[PW6B95-D3(BJ)//ωB97X-D3(BJ)] the product complex of the gas-phase abstraction NbF5 + H → NbF4 + HF, doublet (remark: not checked against measurements): H − H(separated reactants) at 298 K = -85.3 kJ mol⁻¹
[PW6B95-D3(BJ)//ωB97X-D3(BJ)] reactant adduct in the vapor-phase protolysis step ScBr₃ + CH₃OH → Sc(CH₃O)Br₂ + HBr, singlet (remark: not checked against measurements): H − H(separated reactants) at 298 K = -134.0 kJ mol⁻¹
[PBE0-D3(BJ)//ωB97X-D3(BJ)] the reactant complex of the gas-phase oxidative addition RhCl(PF3)2 + NH3 → RhH(NH2)Cl(PF3)2, singlet (remark: not checked against measurements): H − H(separated reactants) at 298 K = -149.3 kJ mol⁻¹
[r2SCAN-D4//ωB97X-D3(BJ)] intermediate of the gas-phase reaction Hf(N(CH3)2)3Cp + cyclo[OSiH2OSiH2] → Hf(OSiH2OSiH2N(CH3)2)(N(CH3)2)2Cp, singlet, with both the old and the new bonds; second reactant: a molecular model of a siloxane ring of two Si; surface modeled: silica (remark: not checked against measurements): H − H(separated reactants) at 298 K = -111.3 kJ mol⁻¹